We ran r²SCAN+SOC on tetragonal RuRh2Pt9 (space group P4/mmm) and found that its orbital magnetic moment of ruthenium with spins along the a axis is 0.107 μ_B, its orbital magnetic moment of rhodium with spins along the a axis is 0.017 μ_B, its orbital contribution to the Ru magnetic moment with spins oriented along the c axis is 0.113 μ_B and its orbital contribution to the Rh magnetic moment with spins oriented along the c axis is 0.016 μ_B. When trigonal BaRuPoO6 (space group P312) is calculated with r²SCAN shifted to the HSE06 gap, the direct contribution to the absorption coefficient at 589 nm is 56 per μm. When triclinic Sr2AgF6 (space group P-1) is calculated with DFT (r2SCAN), the DOS effective mass md* of the conduction band is 16 m_e, the effective density of states in the conduction band at 300 K is 1.6e+21 cm⁻³, the spacing of the two lowest conduction bands in the spin channel of the CBM is 3.90 eV, the effective mass of a hole (m*h) is 26 m_e, the mh* (DOS) is 13 m_e and the VB effective density of states at 300 K is 1.1e+21 cm⁻³. When Au-197 Moessbauer spectrometry of orthorhombic Sr3AuZn (space group Pmmn) is calculated with DFT (r2SCAN), the quadrupolar splitting for Au is 1.60 mm/s, the EFG tensor eigenvalue Vzz for Au is 14.3 ×10²¹ V/m² and the Au quadrupolar asymmetry parameter ηQ is 0.57. When tetragonal Ba2Rh3IrGe4 (space group P-4m2) is calculated with DFT (r2SCAN), the EFG tensor eigenvalue Vzz for Ir is 10.3 ×10²¹ V/m² and the Ir quadrupolar asymmetry parameter ηQ is 0.00. When the hexagonal Ta2GaC(0001)/orthorhombic Bi2SiO5(110) contact is calculated with r²SCAN+rVV10 with HSE06 band edges (remark: this method failed a lab check: a barrier's change between two metals on one substrate), the electron injection barrier is 0.87 eV. We ran DFT (r2SCAN) on rhombohedral CaIrO3 (space group R-3) and found that its absolute value of eQV_zz/h at the iridium nucleus is 170 MHz and its highest NQR transition frequency for Ir is 85.1 MHz. When Fe4Rh3Pt2 (space group C2/m) is calculated with r²SCAN+SOC, the orbital moment per Pt atom for M ∥ [1 0 0.07] is 0.122 μ_B and the m_orb(Pt) for M ∥ b is 0.107 μ_B.